Calculated properties

gaseous WH2 (name: tungsten dihydride) was studied in ωB97M-V//ωB97X-D3(BJ) (remark: not checked against measurements; spin-contaminated), where its vertical electron affinity equals 0.70 eV.
H at the Σ19 (116)[1-10] symmetric tilt grain boundary in bcc Mo (one solute atom per 0.61 nm²) was studied in r²SCAN (remark: only its sign was checked against measurements), where its Rice-Wang change in the work of separation per solute atom (negative if embrittling) (solute at its most stable site on either fracture surface) equals -0.34 eV and its change in the work of separation per area (solute at its most stable site on either fracture surface) equals -0.09 J/m².